DFT results

wurtzite CdS in P6$_{3}$mc, hexagonal, Pd on the Cd site | r2SCAN+rVV10 | Bader charge of the Pd atom (defect charge +1) 0.57 e | Bader charge of the Pd atom (defect charge 0) 0.50 e | Bader charge of the Pd atom (defect charge -1) 0.29 e
ZrSiO$_{4}$ in I4$_{1}$/amd, tetragonal, Pd on the Zr site | r2SCAN (remark: this charge state isn't settled) | Bader charge of the Pd atom (defect charge +2) 1.62 e | Bader charge of the Pd atom (defect charge +1) 1.61 e
WO$_{3}$ in P2$_{1}$/c, monoclinic, Pd on the W site | r2SCAN | Bader charge of the Pd atom (defect charge +2) 1.67 e | Bader charge of the Pd atom (defect charge +1) 1.63 e | Bader charge of the Pd atom (defect charge -1) 1.76 e | Bader charge of the Pd atom (defect charge -2) 1.74 e | Bader charge of the Pd atom (defect charge -3) 1.54 e